Q: What does ωB97M-V//ωB97X-D3(BJ) give for the gas-phase protolysis WH2Cp2 + CH3C(O)OH → WH2(CH3C(O)O)Cp + CpH (remark: this method missed its lab check on transition metals' reaction enthalpies)?
A: The ΔH_rxn at 298 K is 130.5 kJ/mol, the ΔG_rxn (100 °C, 1 bar) is 120.9 kJ/mol, the ΔG_rxn (200 °C, 1 bar) is 118.6 kJ/mol, the ΔG_rxn (300 °C, 1 bar) is 116.3 kJ/mol and the ΔG_rxn (400 °C, 1 bar) is 114.0 kJ/mol.

Task: estimate the PBE0-D3(BJ)//ωB97X-D3(BJ) result for the homogeneous gas reaction in which Pt(CH3)2(CO)2 oxidatively adds CH3OH to afford PtH(CH3O)(CH3)2(CO)2 (remark: the same calculation in ωB97M-V missed its lab check on transition metals' reaction enthalpies; the path may end in a higher isomer of the product).
Answer: ΔH_rxn at 298 K 132.2 kJ/mol

Q: What does CCSD(T)//ωB97X-D3(BJ) give for the gas-phase protolysis BCl2CH3 + HCl → BCl3 + CH4?
A: The ΔH_rxn at 298 K is -59.6 kJ/mol.

Q: What does PW6B95-D3(BJ)//ωB97X-D3(BJ) give for the gas-phase protolysis Ta(CH3O)5 + HI → Ta(CH3O)4I + CH3OH (remark: the same calculation in ωB97M-V missed its lab check on transition metals' reaction enthalpies)?
A: The ΔH_rxn at 298 K is -28.0 kJ/mol.

Task: estimate the PW6B95-D3(BJ)//ωB97X-D3(BJ) result for the protonolysis channel of the gas-phase YCl3 + HN(CH3)2 reaction leading to Y(N(CH3)2)Cl2 + HCl (remark: the same calculation in ωB97M-V missed its lab check on transition metals' reaction enthalpies).
Answer: ΔH_rxn at 298 K 106.3 kJ/mol

Task: estimate the CCSD(T)//ωB97X-D3(BJ) result for the homogeneous gas-phase protolytic reaction between Si(CH3)4 and CH3CH2OH producing Si(CH3)3(OCH2CH3) and CH4.
Answer: ΔH_rxn at 298 K -110.6 kJ/mol

Q: What does CCSD(T)//ωB97X-D3(BJ) give for the gas-phase protolysis TiCpCl3 + HI → TiCpCl2I + HCl (remark: the same calculation in ωB97M-V missed its lab check on transition metals' reaction enthalpies)?
A: The ΔH_rxn at 298 K is -1.3 kJ/mol.

Q: What does ωB97M-V//ωB97X-D3(BJ) give for the homogeneous gas-phase protolytic reaction between W(OH)2F4 and H2O producing W(OH)3F3 and HF (remark: this method missed its lab check on transition metals' reaction enthalpies)?
A: The ΔH_rxn at 298 K is 21.8 kJ/mol, the ΔG_rxn (100 °C, 1 bar) is 31.1 kJ/mol, the ΔG_rxn (200 °C, 1 bar) is 33.3 kJ/mol, the ΔG_rxn (300 °C, 1 bar) is 35.4 kJ/mol and the ΔG_rxn (400 °C, 1 bar) is 37.3 kJ/mol.

Q: What does ωB97M-V//ωB97X-D3(BJ) give for the gas-phase protolysis NbF4I + HI → NbF3I2 + HF (remark: this method missed its lab check on transition metals' reaction enthalpies)?
A: The ΔH_rxn at 298 K is 45.3 kJ/mol, the ΔG_rxn (100 °C, 1 bar) is 47.9 kJ/mol, the ΔG_rxn (200 °C, 1 bar) is 48.8 kJ/mol, the ΔG_rxn (300 °C, 1 bar) is 49.7 kJ/mol and the ΔG_rxn (400 °C, 1 bar) is 50.5 kJ/mol.

Q: What does PBE0-D3(BJ)//ωB97X-D3(BJ) give for the homogeneous gas-phase protolytic reaction between Al(CH3)2F and HF producing Al(CH3)F2 and CH4?
A: The ΔH_rxn at 298 K is -178.3 kJ/mol.

Task: estimate the PBE0-D3(BJ)//ωB97X-D3(BJ) result for the gas-phase reaction Ru(dmpd)2 + C6H5OH → Ru(OC6H5)(dmpd) + Hdmpd (second reactant: a molecular model of a phenolic hydroxyl; surface modeled: an oxidised carbon mask, or a resist; Hdmpd: 2,4-dimethyl-1,3-pentadiene, dmpd: 2,4-dimethylpentadienyl) (remark: not checked against measurements).
Answer: ΔH_rxn at 298 K 125.8 kJ/mol

Task: estimate the PW6B95-D3(BJ)//ωB97X-D3(BJ) result for the gas-phase protolysis Ru(MeCp)2 + HI → Ru(MeCp)I + MeCpH (MeCpH: 1-methylcyclopentadiene) (remark: the same calculation in ωB97M-V missed its lab check on transition metals' reaction enthalpies).
Answer: ΔH_rxn at 298 K 169.2 kJ/mol